Simulation summary

* Sn4Cd2SeTe5 [P3m1], lattice fixed to that of Sn4Ge2SeTe5: PBEsol (remark: without LO-TO splitting) highest-frequency Γ mode without LO–TO splitting 138 1/cm
* AgCuGa2Se4 [I-42m], lattice fixed to that of AgCuAl2Se4: vdW-DF-cx (remark: without LO-TO splitting) highest-frequency Γ mode without LO–TO splitting 269 1/cm
* Ti4MoIr3 [I4/mmm]: PET-OMat-S (machine-learned potential) (remark: without LO-TO splitting) highest-frequency Γ mode without LO–TO splitting 340 1/cm
* Cu2NiSiO4 [P2/m], ε_[001] = +0.8%, uniaxial: HSE06 (remark: without LO-TO splitting) highest-frequency Γ mode without LO–TO splitting 795 1/cm
* W2N [P63/mmc], +0.8% biaxial strain in the (0001) plane: PET-OMAD-S (machine-learned potential) (remark: without LO-TO splitting) highest-frequency Γ mode without LO–TO splitting 578 1/cm
* NaLi2MoF6 [R-3], ε = +3% along [0001], all other strain components zero: HSE06 (remark: without LO-TO splitting) highest-frequency Γ mode without LO–TO splitting 523 1/cm
* AgNiIn2Bi2 [F222]: HSE06 (remark: without LO-TO splitting) highest-frequency Γ mode without LO–TO splitting 146 1/cm
* LaAuSn [P63mc], (0001) plane strained biaxially by -1%: PBEsol (remark: without LO-TO splitting) highest-frequency Γ mode without LO–TO splitting 162 1/cm